Simulation summary

| crystal | symmetry | system | method | remark | average nearest-neighbor distance [Å] | distance between the top and bottom atomic planes of the slab [Å] | minimum distance between any two atoms [Å] |
|---|---|---|---|---|---|---|---|
| MoPt2 | Immm, No. 71 | (010) slab, t_film = 7.9 Å | GGA-PBEsol | - | 2.690 | 5.825 | 2.671 |
| FePd | R-3m | (10-10) surface, 3.9 Å film | GGA-PBE | - | 2.499 | 2.910 | 2.338 |
| TiVO4 | I-4m2, No. 119 | (100) slab, t_film = 3.8 Å | GGA-PBE | - | 1.814 | 2.254 | 1.716 |
| PbTe | P6_3/mmc, No. 194 | (010) slab, t_film = 3.9 Å | r²SCAN | - | 3.157 | 1.868 | 3.157 |
| NbAs2 | C2/m, No. 12 | (100) slab, t_film = 16.3 Å | GGA-PBEsol | - | 2.604 | 14.55 | 2.472 |
| PbSb2O6-type SrSb2O6 | - | (11-20) slab, t_film = 8.1 Å | GGA-PBE | - | 2.018 | 7.381 | 1.861 |
| CrSi | P2_13, No. 198 | (001) slab, t_film = 9.1 Å | GGA-PBEsol | doubtful | 2.305 | 7.686 | 2.215 |
| Ti2Pt2AlAs | Pmn2_1, No. 31 | (100) slab, t_film = 7.7 Å | GGA-PBEsol | - | 2.489 | 6.430 | 2.407 |